{"compound": "Pt2Al3", "space_group": "P6_3/mmc", "system": "at 3 GPa", "method": "r2SCAN", "volume [A^3/atom]": 16.6}
{"compound": "Mg4Se3S", "space_group": "P-43m", "method": "PBEsol", "polycrystalline Poisson's ratio ν (Hill average)": 0.359, "vL (polycrystal) [km s⁻¹]": 4.867, "vt (polycrystal) [km s⁻¹]": 2.286, "elastic Debye temperature θD [K]": 261.3}